{"formula": "(101) surface of α-cristobalite SiO2 with a single-silanol density of 4.9 nm⁻²", "case": "Ru atom (in a molecule with no bond to the surface; bonded to 10 C) of intact adsorbed RuCp2, coverage 0.61 per nm²", "xc": "r2SCAN+rVV10", "smallest bonded Ru–C distance [Å]": 2.17, "length of the longest ruthenium–carbon bond [Å]": 2.20, "perpendicular height above the outermost heavy atom of the adsorbate-free substrate [Å]": 2.4}
{"formula": "Mo(110) (clean surface)", "case": "trimethylgallium adsorbed on a full inhibitor layer of butanethiol (bound by BuSH → C4H9S* + ½ H2; 5.9 per nm²), 1.54 nm² cell", "xc": "r2SCAN+rVV10", "shortest Ga–H distance between the molecule and an inhibitor (Ga in the molecule, H in the inhibitor) [Å]": 2.56, "vertical distance of the precursor's Ga above the undisturbed layer's highest heavy atom [Å]": 2.7, "net charge of the adsorbed molecule by Bader charge analysis [e]": 0.00}
{"formula": "amorphous indium-gallium oxide (1:1 In:Ga)", "case": "Ga atom (bonded to 4 O at 1.83 to 1.86 Å), defect-free, quenched sample 1", "xc": "r2SCAN with semicore states", "remark": "such values missed their lab check; a learned potential made the glass; the sign means little, as η is near 1", "nuclear quadrupole coupling constant C_Q of ⁷¹Ga [MHz]": 18.6}
{"formula": "wurtzite BeO", "sg": "P63mc", "case": "Cr dopant on a Be site (Cr_Be), charge -1, 5 unpaired electrons, no free-carrier scattering, 1e20 defects/cm³, averaged over directions", "xc": "HSE06 (partly with r2SCAN force constants) + T-matrix and Boltzmann transport", "remark": "the same calculation in r2SCAN missed its lab check on dopants that give free carriers; the defect's scattering is probably a little low; leaves out scattering by the defect's spin or reorientation", "κ_lat at 300 K with the defect modeled as a pure force-constant perturbation [W m⁻¹ K⁻¹]": 177}
{"formula": "substrate-free HfO2 film with a thickness of 4 cation layers, cut parallel to the (001) plane of the polar Pca21 crystal", "case": "polar axis c, with 2 H2O taken up on each face per 26 Å² cell", "xc": "LDA on r2SCAN+rVV10 geometries", "remark": "not checked against measurements; it may have no barrier to the lower form; sensitive to the arrangement of H; only metastable", "E_vac(P+ face) − E_vac(P− face) [eV]": -0.58}
{"formula": "clean TiN(100)", "case": "tricarbonyl(trimethylenemethane)ruthenium adsorbed on a full inhibitor layer of 1-hexyne (bound by BuCCH → C6H9* + ½ H2; 5.6 per nm²), less one molecule per cell,, 1.78 nm² cell, gas at 10 Pa", "xc": "transition-state theory on r2SCAN+rVV10", "remark": "not checked against measurements; with estimated vibrations", "log10 of the fractional coverage of physisorbed or chemisorbed intact molecules in equilibrium with the gas at 250 °C, not counting reactions": -9.1}
{"formula": "amorphous InGaZnO4 (cooled at 3 K/ps)", "case": "O atom (bonded to 1 In, 1 Ga and 2 Zn; 2.62 Å from the defect) at an O vacancy (charge 0; the missing O was bonded to 2 Ga and 1 Zn; nearest metals Ga at 1.4 Å, Zn at 1.4 Å, Ga at 2.1 Å, Zn at 3.5 Å and Zn at 3.6 Å)", "xc": "LAK on r2SCAN geometries", "remark": "such values missed their lab check; a learned potential made the glass", "¹⁷O quadrupolar coupling constant C_Q [MHz]": -3.34}
{"formula": "a Ge dangling bond (backed by two Ge and one O) near the interface of Al2O3 on Ge(001)", "case": "0.3 Å into the Ge from interface 2, the lower (001) face of Ge against Al2O3, total charge 0, reaction: Ge• + HF → Ge-F + H", "xc": "r2SCAN + harmonic transition-state theory", "remark": "one path at one site in one model; the released atom ends up bonded, not free; a doubtful saddle; no saddle lies above both ends; only H's modes are counted; no tunnelling; not checked against measurements", "ratio of reverse rate constants for H and D, k_r(H)/k_r(D), at 125 °C": 1.3, "ratio of reverse rate constants for H and D, k_r(H)/k_r(D), at 400 °C": 1.2}
{"formula": "gas-phase dissociative ionization e⁻ + PH(tBu) → PH + tBu⁺ + 2 e⁻", "xc": "PBE0-D3(BJ)//ωB97X-D3(BJ)", "remark": "not checked against measurements", "minimum energy thermochemically required for the reaction at 0 K [eV]": 9.23}
{"formula": "RhCl3···HI precursor complex on the gas-phase protolysis pathway to RhCl2I + HCl", "case": "singlet", "xc": "ωB97X-D3(BJ)", "net Hirshfeld charge on the first reactant moiety [e]": -0.25}
{"formula": "hydroxylated monoclinic ZrO2(-111), with 4.5 bridging OH per nm²", "case": "reaction MoOCl4 → MoOCl3* + Cl*, 1.33 nm² cell", "xc": "r2SCAN+rVV10", "remark": "this method missed its lab check on barriers", "ΔE_TS (vs. separated reactants) [eV]": -1.52}
{"formula": "boron solute at the Σ7 CSL symmetric tilt boundary (321)[-111] in fcc rhodium", "case": "one solute atom per 0.81 nm²", "xc": "RPBE", "remark": "only its sign in r2SCAN was checked against measurements", "change in ideal work of separation per segregant atom, Rice-Wang thermodynamic model, segregant at its most favourable site on either fracture surface (negative if embrittling) [eV]": 0.17}